1. amorphous Ta2O5 with 4.7 OH per nm², surface O atom (bonded to 2 Ta; 1.9 Å below the adsorbate-free surface's top heavy atom) beside the adsorbed product of the step O-H* + O-Ti(NMe2)3* → (O)2Ti(NMe2)2* + HNMe2 (earlier: Ti(NMe2)4 binds at O-H and loses NMe2 as HNMe2), coverage 0.79 per nm²: r2SCAN+rVV10 (remark: one small patch, and a learned potential made the glass; the surface is metastable, as it has a lower form; the product may have lower forms) shortest bond length O-Ta 1.88 Å, longest bond length O-Ta 1.93 Å